First-principles data

m-HfO<sub>2</sub>, hydrogen–tungsten complex (H<sub>i</sub>–W<sub>Hf</sub>), net spin moment: 1 μB for charge -2, 0 μB for charge -3 by DFT-r2SCAN (remark: such values missed their lab check) → relaxation energy (charge -2, from the geometry of charge -3) 0.80 eV, Huang Rhys factor (charge -2, from the geometry of charge -3) 22, effective phonon energy (charge -2, along the -2/-3 configuration coordinate) 28 meV, relaxation energy (charge -3, from the geometry of charge -2) 0.73 eV, Huang Rhys factor (charge -3, from the geometry of charge -2) 19, effective phonon energy (charge -3, along the -2/-3 configuration coordinate) 28 meV
anatase TiO<sub>2</sub>, germanium-on-titanium substitution (Ge<sub>Ti</sub>), net spin moment: 1 μB for charge +1, 0 μB for charge 0 by DFT-HSE06 (remark: from an extrapolated curve; such values missed their lab check) → relaxation energy (charge +1, from the geometry of charge 0) 1.07 eV, Huang Rhys factor (charge +1, from the geometry of charge 0) 24
alpha-Al<sub>2</sub>O<sub>3</sub> [R-3c], silver-on-aluminum substitution (Ag<sub>Al</sub>), net spin moment: 1 μB for charge -1, 0 μB for charge -2 by HISS (remark: such values missed their lab check) → relaxation energy (charge -1, from the geometry of charge -2) 1.57 eV, Huang Rhys factor (charge -1, from the geometry of charge -2) 45, effective phonon energy (charge -1, along the -1/-2 configuration coordinate) 28 meV, relaxation energy (charge -2, from the geometry of charge -1) 1.66 eV, Huang Rhys factor (charge -2, from the geometry of charge -1) 54, effective phonon energy (charge -2, along the -1/-2 configuration coordinate) 25 meV
4H-SiC [P63mc], B on C's site next to a vacancy of C, on the quasi-cubic site of C and the quasi-cubic site of C, net spin 1 μB at charge 0 and 0 μB at charge -1 by DFT-r2SCAN (remark: such values missed their lab check) → relaxation energy (charge 0, from the geometry of charge -1) 0.65 eV, Huang Rhys factor (charge 0, from the geometry of charge -1) 16, effective phonon energy (charge 0, along the 0/-1 configuration coordinate) 37 meV, relaxation energy (charge -1, from the geometry of charge 0) 0.65 eV, Huang Rhys factor (charge -1, from the geometry of charge 0) 15, effective phonon energy (charge -1, along the 0/-1 configuration coordinate) 40 meV
InGaZnO<sub>4</sub> [P2/m], fluorine–fluorine complex (F<sub>i</sub>–F<sub>i</sub>), ordered cations, spin moment of 0 μB in the 0 charge state and 1 μB in the -1 charge state, with the 0 state in a metastable geometry by HISS (remark: a lower electronic state was found; it has rearranged away from the named sites; one charge is never the lowest (negative U); from an extrapolated curve; such values missed their lab check) → relaxation energy (charge -1, from the geometry of charge 0) 7.04 eV